Simulation summary

Formula & Space group & Theory & Result \\
\hline
δ-NiIn & - & r²SCAN & wavelength (dip in reflectance) 420 nm; reflectance (dip in reflectance) 29 % \\
tetragonal YCo$_{4}$Al$_{8}$ & I4/mmm, No. 139 & r²SCAN & plasma frequency 3.25 eV; rms Fermi velocity 4.15 ×10⁵ m/s; resistivity times mean free path 23.8 ×10⁻¹⁶ Ω m²; lowest plasma frequency 2.61 eV; highest plasma frequency 3.52 eV; resistivity times mean free path along best axis 20.6 ×10⁻¹⁶ Ω m² \\
triclinic C$_{28}$H$_{20}$N$_{4}$O$_{10}$ & P-1, No. 2 & r2SCAN+rVV10 & electron mass (at 2° from c) 4.8 m_e \\
Tl2HfSe3 & P21/m & HSE06 & calculated least direct gap 1.09 eV; calculated band gap with spin-orbit coupling 0.82 eV; calculated least direct gap with spin-orbit coupling 1.06 eV \\
cubic AgZnMn$_{4}$Se$_{8}$ & F-43m, No. 216 & r2SCAN + spin-orbit coupling & spin magnetisation 0.57 T \\
CsLaSiSe4 & P21 & r2SCAN+rVV10 & mean Bader charge (Cs) 0.82 e; mean Bader charge (La) 1.88 e; mean Bader charge (Si) 2.25 e; mean Bader charge (Se) -1.24 e \\
monoclinic RbInCrCl$_{6}$ & C2, No. 5 & r2SCAN+U+rVV10 & calculated band gap 1.69 eV \\
hexagonal LuAl$_{3}$C$_{3}$ & P6$_{3}$/mmc, No. 194 & r²SCAN & distance to the next valence band 0.20 eV \\
rhombohedral LaAlF$_{6}$ & R-3m, No. 166 & HSE06 & calculated least direct gap 8.75 eV; calculated band gap with spin-orbit coupling 8.65 eV \\
TlNiAlF6 & P312 & r2SCAN+U & field gradient Vzz (Tl) -9.29 ×10²¹ V/m²; field gradient's asymmetry (Tl) 0.00; field gradient Vzz (Ni) 0.84 ×10²¹ V/m²; field gradient's asymmetry (Ni) 0.00; quadrupole coupling size (Ni) 3.27 MHz; highest NQR line (Ni) 1.64 MHz \\
triclinic C$_{14}$H$_{28}$N$_{2}$O$_{12}$Zn & P-1, No. 2 & r2SCAN+rVV10 & elastic constant (C45) 6.6 GPa; elastic constant (C46) -5.2 GPa; elastic constant (C56) -2.7 GPa \\
cubic Ba$_{2}$PtHfO$_{6}$ & Fm-3m, No. 225 & r²SCAN & energy above hull 0.0 meV/atom; cohesive energy 6.01 eV/atom; density 9.01 g/cm³; formation energy with spin-orbit coupling -2.710 eV/atom \\
monoclinic K$_{2}$Cu$_{3}$RhF$_{12}$ & C2, No. 5 & HSE06 & calculated band gap 1.62 eV \\
C9H6N2O3 & P21/c & r2SCAN+rVV10 & mean Bader basin volume (C) 10.0 Å³; mean Bader basin volume (H) 6.1 Å³; mean Bader basin volume (O) 16.3 Å³; mean Bader basin volume (N) 7.5 Å³ \\
fcc indium & - & r²SCAN & permittivity at 633 nm (ε1) -41; permittivity at 633 nm (ε2) 16 \\
monoclinic RhPd$_{2}$Pt$_{6}$ & C2/m, No. 12 & r²SCAN & magnetisation 0.38 T; spin polarisation at Fermi level -25 % \\